{"compound": "trigonal PbCoPtO₆", "space_group": "P3̄1c", "method": "HSE06 hybrid DFT", "computed band gap [eV]": 0.46}
{"compound": "monoclinic Y₂MoO₆(100)/normal spinel MgIn₂S₄(100) interface", "method": "r²SCAN+rVV10 with HSE06 band edges", "remark": "this method missed its lab check", "valence offset (film less substrate) [eV]": -0.50, "conduction offset (film less substrate) [eV]": 0.10}
{"compound": "tetragonal Fr₂CoCl₅", "space_group": "I4mm", "method": "r²SCAN+U+rVV10 shifted to the HSE06 gap", "refractive index at 589 nm (across c)": 2.03, "refractive index at 589 nm (along c)": 1.29}
{"compound": "TlCeHgSe3", "space_group": "Cmcm", "method": "r²SCAN+rVV10", "field gradient's asymmetry (Tl)": 0.66, "field gradient Vzz (Hg) [×10²¹ V/m²]": -19.4, "field gradient's asymmetry (Hg)": 0.27, "quadrupole coupling size (Hg) [MHz]": 182, "highest NQR line (Hg) [MHz]": 92.1}
{"compound": "orthorhombic MgAuGa", "space_group": "Pnma", "system": "197Au Mössbauer spectrum", "method": "r2SCAN meta-GGA", "quadrupole splitting (Au) [mm/s]": 2.28, "field gradient Vzz (Au) [×10²¹ V/m²]": 20.3, "field gradient's asymmetry (Au)": 0.59}
{"compound": "orthorhombic ZnGaAlO₄", "space_group": "Imma", "system": "magnesium-for-gallium substitution, defect formation energy minimized over growth conditions", "method": "r²SCAN with HSE06 band edges", "remark": "further charges may be stable", "formation energy with Fermi level in mid gap [eV]": 0.33}
{"compound": "trigonal Ba₆PdPt₂", "space_group": "P3̄1m", "method": "r²SCAN+rVV10", "field gradient Vzz (Pt) [×10²¹ V/m²]": -1.35, "field gradient's asymmetry (Pt)": 0.00}
{"compound": "tetragonal BaTiO₃", "system": "ruthenium-for-titanium substitution", "method": "HSE06 hybrid DFT", "remark": "By its imaginary polar vibration the perfect crystal would distort at 0 K, and these numbers are for the undistorted form", "zero phonon line (electron capture at charge +1) [eV]": 1.73, "relaxation energy (electron capture at charge +1) [eV]": 0.91, "mean phonon energy (electron capture at charge +1) [meV]": 74, "lower bound on the Huang Rhys factor (electron capture at charge +1)": 12.3, "classical barrier to nonradiative capture (electron capture at charge +1) [eV]": 0.19, "emission peak if radiative (electron capture at charge +1) [eV]": 0.82}
{"compound": "triclinic Ca₂CoRuO₆", "space_group": "P1̄", "method": "r²SCAN+U", "distance to the next valence band of its spin [eV]": 0.00}
{"compound": "tetragonal Rb₃IrO₄", "space_group": "I4/mmm", "method": "r2SCAN meta-GGA", "field gradient Vzz (Ir) [×10²¹ V/m²]": 26.8, "field gradient's asymmetry (Ir)": 0.00, "quadrupole coupling size (Ir) [MHz]": 528, "highest NQR line (Ir) [MHz]": 264, "field gradient's asymmetry (O)": 0.14}
{"compound": "tetragonal KMgBi", "space_group": "P4/nmm", "system": "electrons", "method": "r²SCAN+SOC", "remark": "The undoped crystal's own electrons and holes change the coefficient by 10 μV/K or more up to 10¹⁸ per cm³ at 900 K, and the second set's often at heavier doping and lower temperature too. Those values hang on the gap, and on giving electrons and holes the same relaxation time. r2SCAN usually makes a gap too narrow. HSE06 gives these bands a gap of 0.46 eV", "highest power factor over relaxation time (with a coefficient of at least 100 microvolt per K, 600 K) [×10¹⁰ W/(m K² s)]": 3.0}
{"compound": "body-centered cubic Na", "method": "rev-vdW-DF2", "bulk modulus [GPa]": 8, "experimental value": "bulk modulus 6.4 GPa (298 K, isothermal)"}